DFT-PBEsol predicts that RuCu3Al (I4mm, tetragonal) has a lowest optical phonon at the zone centre (negative if imaginary) of 148.4 cm⁻¹. PET-OMat-S (machine-learned potential) predicts that Mo2FePt9 (P4/mmm, tetragonal) has a lowest optical phonon at the zone centre (negative if imaginary) of 60.44 cm⁻¹. DFT-r2SCAN gives ordered Ge0.75Si0.25 (P21/m, monoclinic) (+2% biaxial strain parallel to (001)) a lowest optical phonon at the zone centre (negative if imaginary) of 68.84 cm⁻¹. MACE-MPA-0 (machine-learned potential) predicts that PbZn3S2Se2 (Cmm2, orthorhombic) has a lowest optical phonon at the zone centre (negative if imaginary) of 28.70 cm⁻¹. PET-OMat-S (machine-learned potential) gives PtCo2GeSi2 (Amm2) a lowest optical phonon at the zone centre (negative if imaginary) of 25.88 cm⁻¹. SevenNet-0+D3(BJ) (machine-learned potential) gives C8H16N2O8S2 (P-1) (at 4 GPa) (remark: doubtful: it relaxed to a cell whose proportions differ from the given one's by over 8%) a lowest optical phonon at the zone centre (negative if imaginary) of 46.85 cm⁻¹. r2SCAN+D3(BJ) predicts that C10H10Fe (P21/c) has a lowest optical phonon at the zone centre (negative if imaginary) of 41.12 cm⁻¹. PET-OMAD-S (machine-learned potential) predicts that La3Rh4Sn4 (Immm, orthorhombic) (remark: doubtful: it relaxed to a cell whose proportions differ from the given one's by over 8%) has a lowest optical phonon at the zone centre (negative if imaginary) of -37.73 cm⁻¹. DFT-HSE06 predicts that RuAl2B2 (P4/mbm, tetragonal) has a lowest optical phonon at the zone centre (negative if imaginary) of 145.7 cm⁻¹. DFT-PBEsol predicts that VFePdNi (P2/m, monoclinic) has a lowest optical phonon at the zone centre (negative if imaginary) of 88.40 cm⁻¹. PET-OMAD-S (machine-learned potential) gives Li4B4TeSSe6 (P1, triclinic) a lowest optical phonon at the zone centre (negative if imaginary) of 45.16 cm⁻¹. PET-OMAD-S (machine-learned potential) gives LuMgSn2 (P4/nmm, tetragonal) a lowest optical phonon at the zone centre (negative if imaginary) of 39.07 cm⁻¹.